Q: What does PBEsol give for copper replacing palladium (site 1 of 4) in Pd9Au2Zn [P4/mmm] (sublattice concentration 1/18)?
A: The DOS within ~0.4 eV of E_F is 1.011 states/eV per atom.

Task: estimate the r2SCAN result for gold replacing palladium (site 1 of 4) in Ti2NbPd8 [P-1] (sublattice concentration 1/24).
Answer: DOS within ~0.4 eV of E_F 0.544 states/eV per atom

Q: What does MS-PBEl give for a neutral strontium-on-rhodium antisite (site 3 of 3) in Sr2YRh4Sb3 [P-4m2] (30-atom host supercell) (remark: doubtful: the average over energy may be far from the value at the Fermi level itself, and can even change the other way)?
A: The DOS within ~0.4 eV of E_F is 0.564 states/eV per atom.

Q: What does HSE06 give for zirconium replacing titanium (site 3 of 3) in HfNbTi3C5 [R3m] (sublattice concentration 1/12)?
A: The DOS within ~0.4 eV of E_F is 0.167 states/eV per atom.

Task: estimate the HISS result for germanium replacing arsenic in Ba4As [Pm-3m] (25% Ge doping) (remark: doubtful).
Answer: DOS within ~0.4 eV of E_F 0.855 states/eV per atom

Task: estimate the HSE06 result for Y6Ge2Se3S [P-1].
Answer: DOS within ~0.4 eV of E_F 0.250 states/eV per atom

Task: estimate the LDA result for magnesium replacing bismuth (5-fold site) in UBi2 [P4/nmm] (12.5% Mg doping) (remark: not the ground state).
Answer: DOS within ~0.4 eV of E_F 2.558 states/eV per atom, spin polarisation of the electronic states near the Fermi level 77.16 %, net μ_spin per cell 9.568 μB and largest atomic spin magnetic moment 2.240 μB

Q: What does PBEsol give for a neutral tellurium monovacancy (site 1 of 3) in Sc5SiTe5 [P-1] (33-atom host supercell)?
A: The DOS within ~0.4 eV of E_F is 0.452 states/eV per atom.